DFT results

hybrid DFT (HSE06) run on BaCdO₆Ti₂ [Pmc2₁] finished: calculated smallest direct band-gap energy E_g,dir = 4.15 eV
hybrid DFT (HSE06) run on K2TeI2Cl4 [C2/m] finished: calculated smallest direct band-gap energy E_g,dir = 2.83 eV
hybrid DFT (HSE06) run on IKO₃ [R3̄] finished: calculated smallest direct band-gap energy E_g,dir = 5.66 eV [experimental value: IKO3 (P1): optical gap 4.02 eV (single crystal, 298 K, optical absorption edge)]
hybrid DFT (HSE06) run on BaCd₃LiP₃ [R3m] finished: calculated smallest direct band-gap energy E_g,dir = 1.48 eV
r²SCAN+rVV10 run on CaF₂H₂K₂ [I4/mmm] finished: calculated smallest direct band-gap energy E_g,dir = 4.76 eV
r²SCAN+rVV10 run on Br₃Rb [Cmcm] finished: calculated smallest direct band-gap energy E_g,dir = 2.54 eV
hybrid DFT (HSE06) run on SSe₂Y₂ [Cmcm] finished: calculated smallest direct band-gap energy E_g,dir = 1.79 eV
hybrid DFT (HSE06) run on AcAlO₃ [Pm3̄m] finished: calculated smallest direct band-gap energy E_g,dir = 5.59 eV
r²SCAN+rVV10 run on O₂TeY₂ [I4/mmm] finished: calculated smallest direct band-gap energy E_g,dir = 2.77 eV
hybrid DFT (HSE06) run on CuLi₂NbS₄ [P4̄2m] finished: calculated smallest direct band-gap energy E_g,dir = 3.37 eV
hybrid DFT (HSE06) run on LiRhSe₂ [R3̄m] finished: calculated smallest direct band-gap energy E_g,dir = 1.80 eV
DFT (r2SCAN) run on FeSb2O4 [P42/mbc] finished: calculated smallest direct band-gap energy E_g,dir = 0.19 eV
hybrid DFT (HSE06) run on AsBrGa₂Se [Cmc2₁] finished: calculated smallest direct band-gap energy E_g,dir = 2.12 eV
hybrid DFT (HSE06) run on Cs2Zr3O7 [P-1] finished: calculated smallest direct band-gap energy E_g,dir = 5.67 eV
hybrid DFT (HSE06) run on ClLaO [R3̄m] finished: calculated smallest direct band-gap energy E_g,dir = 5.50 eV
hybrid DFT (HSE06) run on NdO₄Ta [Cmc2₁] (remark: 4f levels left out) finished: calculated smallest direct band-gap energy E_g,dir = 5.25 eV
r²SCAN+U run on ScAlMoO6 [Pbcn] finished: calculated smallest direct band-gap energy E_g,dir = 2.26 eV
hybrid DFT (HSE06) run on Au₂GeS₃ [Cmc2₁] finished: calculated smallest direct band-gap energy E_g,dir = 1.41 eV
hybrid DFT (HSE06) run on Mn₂P₂Sr [P3̄m1] finished: calculated smallest direct band-gap energy E_g,dir = 2.15 eV
hybrid DFT (HSE06) run on ScBrF2 [P4/mmm] finished: calculated smallest direct band-gap energy E_g,dir = 4.47 eV
hybrid DFT (HSE06) run on CaCl2 [I-42d] finished: calculated smallest direct band-gap energy E_g,dir = 6.48 eV, mass density = 1.61 g/cm3 [experimental value: CaCl2 (Pnnm): band gap 10.5 eV (single crystal, XPS and quantum yield); CaCl2 (hydrophilite, Pnnm): density 2.15 g/cm³]
hybrid DFT (HSE06) run on AsITe [R3m] finished: calculated smallest direct band-gap energy E_g,dir = 1.61 eV
DFT (r2SCAN) run on Li2ZnSi [F-43m] finished: calculated smallest direct band-gap energy E_g,dir = 1.46 eV
hybrid DFT (HSE06) run on InNbO₆Ti [P4₂nm] finished: calculated smallest direct band-gap energy E_g,dir = 3.73 eV, mass density = 5.63 g/cm3, E_hull (compound itself excluded from the hull) = 57 meV per atom
hybrid DFT (HSE06) run on KGeSb [P63mc] finished: calculated smallest direct band-gap energy E_g,dir = 0.83 eV
hybrid DFT (HSE06) run on H₆N₃Sc [P1̄] finished: calculated smallest direct band-gap energy E_g,dir = 4.22 eV
hybrid DFT (HSE06) run on Be₂Se₃Zn [Imm2] finished: calculated smallest direct band-gap energy E_g,dir = 3.57 eV, mass density = 4.69 g/cm3, E_hull (compound itself excluded from the hull) = 19 meV per atom
hybrid DFT (HSE06) run on Nb₂O₁₂Ti₃Zn [Cmmm] finished: calculated smallest direct band-gap energy E_g,dir = 3.46 eV
hybrid DFT (HSE06) run on BaNb₂O₄ [Pbcm] finished: calculated smallest direct band-gap energy E_g,dir = 1.52 eV
hybrid DFT (HSE06) run on LuI2Br [P-1] finished: calculated smallest direct band-gap energy E_g,dir = 4.36 eV
hybrid DFT (HSE06) run on BiLiS₂ [Fd3̄m] finished: calculated smallest direct band-gap energy E_g,dir = 2.67 eV
hybrid DFT (HSE06) run on GeN₂Zn [Pmc2₁] finished: calculated smallest direct band-gap energy E_g,dir = 2.73 eV [experimental value: GeN2Zn (Pna21): band gap 3.2 eV]